Simulation summary

Formula, Space group, Case, Method, Remark, Result, measured
Ni2HfTiO6, "R3, no. 146", "biaxial ε∥ = +1.6%, (0001) plane", r²SCAN, -, unit cell dimension a 5.244 Å; length of lattice vector c 13.57 Å; crystal density 6.777 g/cm^3; mean nearest-neighbour distance 1.981 Å; distance from nickel to the closest atom in its first coordination shell 2.046 Å; longest Ni–neighbour distance in the first coordination sphere 2.154 Å, -
ZrHfCN, Cm, on the lattice of TiHfCN, SCAN, -, calculated energy band gap 0.0 eV, -
face-centered cubic Er, -, [001] axis strained uniaxially by -0.8%, r2SCAN+D4, -, DOS near EF (about ±0.2 eV) 4.955 states/eV per atom; spin polarisation in the vicinity of the Fermi level -71.38 %; largest local magnetic moment (spin contribution) 2.679 μ_B, "unstrained Er (hcp, P63/mmc): ordered moment 9 μB (for Er, neutron diffraction)"
PtNiGeSi, P21, +1% biaxial strain in the (100) plane, GGA-PBE, doubtful: it includes the strain energy of another functional's geometry, E_strain -2.380 meV atom⁻¹, -
Pb2TiSnO6, "Pmm2, no. 25", "biaxial ε∥ = -1%, (100) plane", GGA-PBEsol, -, calculated energy band gap 2.2 eV, -
TaVC2, P4/mmm, -, GGA-PBEsol, -, crystal density 10.60 g/cm^3; mean nearest-neighbour distance 2.150 Å; unit cell dimension a 3.053 Å; length of lattice vector c 4.301 Å; avg. NN distance at the V site (6 neighbors) 2.156 Å, -
YGa2AlN4, P-42m, -, SevenNet-l3i5 (machine-learned potential), -, volume per atom 13 A^3/atom, -
GaAlBP3, "P3m1, no. 156", -, r²SCAN, -, volume per atom 17 A^3/atom, -